Simulation summary

monoclinic InGaO3(1 0 0) surface (19.4-Å-thick slab) was studied in PBEsol+D3(BJ) (remark: doubtful: it includes the strain energy of another functional's geometry), where its surface energy equals 0.87 J/m2. Within DFT (r2SCAN), TaWMoP3(11-20) surface in P3m1 (8.1-Å-thick slab) (remark: doubtful: it includes the strain energy of another functional's geometry) is found to have a surface energy of 2.57 J/m2. Within r²SCAN+rVV10, Hf4CN(0 1 0) surface in Cmmm (15.2-Å-thick slab) (remark: doubtful: it includes the strain energy of another functional's geometry) is found to have a surface energy of 2.57 J/m2. Within LAK, barite-type BaSeO4(1 0 0) surface (4.6-Å-thick slab) (remark: doubtful: it includes the strain energy of another functional's geometry) is found to have a surface energy of 0.51 J/m2. MgCdZnO3(11-20) surface in P3m1 (4.7-Å-thick slab) was studied in DFT (LDA) (remark: doubtful: it includes the strain energy of another functional's geometry), where its surface energy equals 1.59 J/m2. NaCu4Sb2(11-20) surface in R-3m (10.7-Å-thick slab) was studied in DFT-PBE, where its surface energy equals 0.59 J/m2. Within DFT (LDA), CuGaS2(11-20) surface in P3m1 (3.7-Å-thick slab) (remark: doubtful: it includes the strain energy of another functional's geometry) is found to have a surface energy of 0.48 J/m2. PtSeTe(11-20) surface in P3m1 (9.8-Å-thick slab) was studied in PET-OMat-S (machine-learned potential), where its surface energy equals 0.79 J/m2. Within PET-MAD-S 1.6 (machine-learned potential), alpha-ZnP2(0 0 1) surface (4.6-Å-thick slab) is found to have a surface energy of 0.64 J/m2. Within DFT-PBE, orthorhombic MgGeN2(1 0 0) surface in Pna2_1 (5.6-Å-thick slab) is found to have a surface energy of 1.47 J/m2. TaTiC2(1 1 0) surface in P4/mmm (4.4-Å-thick slab) was studied in MACE-MPA-0 (machine-learned potential), where its surface energy equals 2.15 J/m2. Within DFT-PBEsol, Sm2O2Te(1 0 1) surface in I4/mmm (3.8-Å-thick slab) is found to have a surface energy of 0.75 J/m2. hcp Ag(10-10) surface in P6_3/mmc (12.3-Å-thick slab) was studied in DFT-PBE (remark: doubtful: it includes the strain energy of another functional's geometry), where its surface energy equals 0.76 J/m2. When Ag (Fm-3m) is measured, the mean surface energy is 1.14 J/m² (crystal-vapor). Within PW91, RuRh(11-20) surface in R-3m (6.7-Å-thick slab) (remark: doubtful: it includes the strain energy of another functional's geometry) is found to have a surface energy of 2.59 J/m2. 2H-GaP(10-10) surface (10.0-Å-thick slab) was studied in PBE+D3(BJ) (remark: doubtful: it includes the strain energy of another functional's geometry), where its surface energy equals 0.94 J/m2. Measurements on GaP (zinc-blende, F-43m) find a surface energy of 1.9 J/m² ((110) face). Within DFT-PBEsol, AgGaSeTe(11-20) surface in P3m1 (5.8-Å-thick slab) (remark: doubtful: the cells may differ in a second way, such as a distortion that only some of them made, so their differences needn't come from the stated change) is found to have a surface energy of 0.02 J/m2.